{"compound": "PdTe₃", "space_group": "R3̄m", "method": "r²SCAN+rVV10", "Drude plasma frequency for E ∥ a [eV]": 7.20, "plasma frequency along the b axis [eV]": 7.20, "c-axis plasma energy ħω_p [eV]": 8.20, "maximum plasma frequency over all directions [eV]": 8.20}
{"compound": "Pb₅InTe₄", "space_group": "I4/mmm", "method": "r²SCAN+rVV10", "Drude plasma frequency for E ∥ a [eV]": 3.84, "plasma frequency along the b axis [eV]": 3.84, "c-axis plasma energy ħω_p [eV]": 5.14, "maximum plasma frequency over all directions [eV]": 5.14}
{"compound": "Hf₂Sb₃", "space_group": "P4/nmm", "method": "r²SCAN+rVV10", "Drude plasma frequency for E ∥ a [eV]": 4.36, "plasma frequency along the b axis [eV]": 4.36, "c-axis plasma energy ħω_p [eV]": 1.13, "maximum plasma frequency over all directions [eV]": 4.36}
{"compound": "ScHf₃S₆", "space_group": "C2/m", "method": "r²SCAN+rVV10", "Drude plasma frequency for E ∥ a [eV]": 4.65, "plasma frequency along the b axis [eV]": 4.64, "c-axis plasma energy ħω_p [eV]": 3.25, "maximum plasma frequency over all directions [eV]": 4.68}
{"compound": "IrSi2", "space_group": "Fm-3m", "method": "r²SCAN+rVV10", "Drude plasma frequency for E ∥ a [eV]": 6.57, "plasma frequency along the b axis [eV]": 6.57, "c-axis plasma energy ħω_p [eV]": 6.57, "maximum plasma frequency over all directions [eV]": 6.57}
{"compound": "Ge2SbO6", "space_group": "P-31m", "method": "r²SCAN+rVV10", "Drude plasma frequency for E ∥ a [eV]": 2.87, "plasma frequency along the b axis [eV]": 2.87, "c-axis plasma energy ħω_p [eV]": 3.63, "maximum plasma frequency over all directions [eV]": 3.63}
{"compound": "Tl₂Sb₃AsO₁₂", "space_group": "P312", "method": "r²SCAN+rVV10", "Drude plasma frequency for E ∥ a [eV]": 2.25, "plasma frequency along the b axis [eV]": 2.25, "c-axis plasma energy ħω_p [eV]": 3.00, "maximum plasma frequency over all directions [eV]": 3.00}
{"compound": "InBi₂", "space_group": "P3̄m1", "method": "r²SCAN+rVV10", "Drude plasma frequency for E ∥ a [eV]": 7.84, "plasma frequency along the b axis [eV]": 7.84, "c-axis plasma energy ħω_p [eV]": 9.09, "maximum plasma frequency over all directions [eV]": 9.09}
{"compound": "PdAu₂Te₆", "space_group": "P3̄1m", "method": "r²SCAN+rVV10", "Drude plasma frequency for E ∥ a [eV]": 5.93, "plasma frequency along the b axis [eV]": 5.93, "c-axis plasma energy ħω_p [eV]": 6.71, "maximum plasma frequency over all directions [eV]": 6.71}
{"compound": "CuIn", "space_group": "P6/mmm", "method": "r²SCAN+rVV10", "Drude plasma frequency for E ∥ a [eV]": 6.29, "plasma frequency along the b axis [eV]": 6.29, "c-axis plasma energy ħω_p [eV]": 7.14, "maximum plasma frequency over all directions [eV]": 7.14}
{"compound": "ordered In₀.₅Ga₀.₃₇₅Al₀.₁₂₅", "space_group": "I4/mmm", "method": "r²SCAN+rVV10", "Drude plasma frequency for E ∥ a [eV]": 10.25, "plasma frequency along the b axis [eV]": 10.25, "c-axis plasma energy ħω_p [eV]": 10.05, "maximum plasma frequency over all directions [eV]": 10.25}
{"compound": "ScZrTi", "space_group": "P6̄m2", "method": "r²SCAN+rVV10", "Drude plasma frequency for E ∥ a [eV]": 2.36, "plasma frequency along the b axis [eV]": 2.36, "c-axis plasma energy ħω_p [eV]": 3.53, "maximum plasma frequency over all directions [eV]": 3.53}
{"compound": "Ta₄Be₂C₅", "space_group": "P3̄m1", "method": "r²SCAN", "Drude plasma frequency for E ∥ a [eV]": 5.97, "plasma frequency along the b axis [eV]": 5.97, "c-axis plasma energy ħω_p [eV]": 2.28}
{"compound": "LiMg₂Bi₂", "space_group": "P3̄m1", "method": "r²SCAN+rVV10", "Drude plasma frequency for E ∥ a [eV]": 3.15, "plasma frequency along the b axis [eV]": 3.15, "c-axis plasma energy ħω_p [eV]": 4.91, "maximum plasma frequency over all directions [eV]": 4.91}
{"compound": "Cs2TlPbF6", "space_group": "Fm-3m", "method": "r²SCAN+rVV10", "Drude plasma frequency for E ∥ a [eV]": 2.23, "plasma frequency along the b axis [eV]": 2.23, "c-axis plasma energy ħω_p [eV]": 2.23, "maximum plasma frequency over all directions [eV]": 2.23}
{"compound": "BiTaSe₂", "space_group": "P6̄m2", "method": "r²SCAN+rVV10", "Drude plasma frequency for E ∥ a [eV]": 5.94, "plasma frequency along the b axis [eV]": 5.94, "c-axis plasma energy ħω_p [eV]": 1.62, "maximum plasma frequency over all directions [eV]": 5.94}
{"compound": "Zr₅BrCl₃", "space_group": "P3m1", "method": "r²SCAN", "Drude plasma frequency for E ∥ a [eV]": 2.11, "plasma frequency along the b axis [eV]": 2.11, "c-axis plasma energy ħω_p [eV]": 0.00}
{"compound": "YTe3Se", "space_group": "P4/nmm", "method": "r²SCAN", "Drude plasma frequency for E ∥ a [eV]": 7.69, "plasma frequency along the b axis [eV]": 7.69, "c-axis plasma energy ħω_p [eV]": 0.25, "in-plane ⟨ωp⟩ (r2SCAN) [eV]": 7.69}
{"compound": "CsHf2Zr4Si3Te6", "space_group": "C2/m", "method": "r²SCAN", "Drude plasma frequency for E ∥ a [eV]": 3.62, "plasma frequency along the b axis [eV]": 3.62, "c-axis plasma energy ħω_p [eV]": 0.16, "ωp,mid/ωp,min": 12.1}
{"compound": "Po₃Se₄", "space_group": "C2/c", "method": "r²SCAN+rVV10", "Drude plasma frequency for E ∥ a [eV]": 2.65, "plasma frequency along the b axis [eV]": 3.52, "c-axis plasma energy ħω_p [eV]": 4.86, "maximum plasma frequency over all directions [eV]": 4.94}
{"compound": "CuGa", "space_group": "P6̄m2", "method": "r²SCAN+rVV10", "Drude plasma frequency for E ∥ a [eV]": 7.98, "plasma frequency along the b axis [eV]": 7.98, "c-axis plasma energy ħω_p [eV]": 7.63, "maximum plasma frequency over all directions [eV]": 7.98}
{"compound": "HgGeTe", "space_group": "P3m1", "method": "r²SCAN+rVV10", "Drude plasma frequency for E ∥ a [eV]": 3.43, "plasma frequency along the b axis [eV]": 3.43, "c-axis plasma energy ħω_p [eV]": 4.02, "maximum plasma frequency over all directions [eV]": 4.02}